Simulation summary

- monoclinic NaSr2AlP3 in C2/m: r²SCAN first-order pressure coefficient of the electronic gap -13.2 meV/GPa, calculated V(dE_g/dV) 0.65 eV, calculated volume deformation potential of the minimum direct band gap 0.65 eV, bulk modulus B 49.3 GPa
- FeV3O8 in P-1: r2SCAN+U first-order pressure coefficient of the electronic gap -15.9 meV/GPa, calculated V(dE_g/dV) 2.58 eV, calculated volume deformation potential of the minimum direct band gap 2.19 eV, logarithmic derivative of the magnetic moment with respect to volume 0.23, bulk modulus B 162 GPa
- triclinic CrTi6O12 in P-1: r2SCAN+U first-order pressure coefficient of the electronic gap -16.0 meV/GPa, calculated V(dE_g/dV) 3.33 eV, calculated volume deformation potential of the minimum direct band gap 2.69 eV, logarithmic derivative of the magnetic moment with respect to volume 0.10, bulk modulus B 208 GPa
- monoclinic Cs2KPaSe4 in P2/m: r2SCAN+rVV10 first-order pressure coefficient of the electronic gap 23.6 meV/GPa, calculated V(dE_g/dV) -0.64 eV, calculated volume deformation potential of the minimum direct band gap -0.59 eV, bulk modulus B 26.9 GPa
- tetragonal Ba8AuAs5 in I-4: r2SCAN+rVV10 first-order pressure coefficient of the electronic gap -26.4 meV/GPa, calculated V(dE_g/dV) 0.87 eV, calculated volume deformation potential of the minimum direct band gap 0.67 eV, bulk modulus B 32.8 GPa
- monoclinic Ca3P2 (calcium phosphide) in C2/m: r2SCAN+rVV10 first-order pressure coefficient of the electronic gap -37.0 meV/GPa, calculated V(dE_g/dV) 1.56 eV, calculated volume deformation potential of the minimum direct band gap 0.91 eV, bulk modulus B 42.1 GPa
- trigonal Sn2As2Se5 in P-3m1: r2SCAN+rVV10 first-order pressure coefficient of the electronic gap -19.0 meV/GPa, calculated V(dE_g/dV) 0.76 eV, calculated volume deformation potential of the minimum direct band gap 0.85 eV, bulk modulus B 40.2 GPa
- orthorhombic SrLaAgTeS2 in Cmcm: r2SCAN+rVV10 first-order pressure coefficient of the electronic gap 31.1 meV/GPa, calculated V(dE_g/dV) -1.15 eV, calculated volume deformation potential of the minimum direct band gap -1.18 eV, bulk modulus B 36.9 GPa
- orthorhombic Ni5ZrO4(BO3)2 in Pmc21: r2SCAN+U first-order pressure coefficient of the electronic gap -33.4 meV/GPa, calculated V(dE_g/dV) 5.62 eV, calculated volume deformation potential of the minimum direct band gap 5.62 eV, logarithmic derivative of the magnetic moment with respect to volume 0.07, bulk modulus B 168 GPa
- tetragonal Li2CaCeF8 in I-4: r²SCAN first-order pressure coefficient of the electronic gap 32.3 meV/GPa, calculated V(dE_g/dV) -2.36 eV, calculated volume deformation potential of the minimum direct band gap -2.36 eV, bulk modulus B 73.1 GPa
- Tl2BaP4O12 in I-4: r²SCAN first-order pressure coefficient of the electronic gap 47.3 meV/GPa, calculated V(dE_g/dV) -1.23 eV, calculated volume deformation potential of the minimum direct band gap -1.85 eV, bulk modulus B 26.0 GPa
- SrBi3Fe3TiO12 in R3: r2SCAN+U first-order pressure coefficient of the electronic gap -6.9 meV/GPa, calculated V(dE_g/dV) 0.78 eV, logarithmic derivative of the magnetic moment with respect to volume 0.12, bulk modulus B 112 GPa